Compound	Space group	Case	Functional	Remark	Result
Si8C7Ge	Pm	-0.5% biaxial strain in the (001) plane	DFT (PBE)	-	N(E) within ~0.4 eV of E_F 0.092 states/eV per atom; strain energy 1.020 meV/atom; average in-plane normal stress (+ tensile, − compressive) -2.251 GPa
hexagonal Si3Sb4	P6_3/m, hexagonal	+1.5% uniaxial strain along [1-100]	DFT (PBEsol)	doubtful	N(E) within ~0.4 eV of E_F 0.295 states/eV per atom